Calculated properties

| compound | symmetry | system | method | remark | emission peak energy for radiative hole capture in charge state +1 [eV] |
|---|---|---|---|---|---|
| zinc-blende ZnS | F-43m | Al_i defect | r2SCAN with HSE06 band edges | a lower state may be missing; the guest may have taken a host atom's site; such peaks were too low in GaN | 1.13 |